DFT results

tetragonal AlPt5 (110) (P4/mmm), 5.9 Å film by r2SCAN+SOC (remark: doubtful: it includes the strain energy of another functional's geometry) -> surface energy 1.94 J/m2
Ga2SeS, neutral Ga vacancy (next to 1 Ga, 2 S and 1 Se) in a sheet, 32-atom cell by PBEsol+D3 (remark: doubtful) -> work function 5.43 eV